Simulation summary

cubic VFe3 [Fm-3m, No. 225]
functional: r2SCAN meta-GGA
ε_1 at 633 nm: 11
Im(ε) at 633 nm: 21

tetragonal Ta5Mo4Pt [P4/mmm, No. 123]
functional: r2SCAN meta-GGA
ε_1 at 633 nm: -3.1
Im(ε) at 633 nm: 26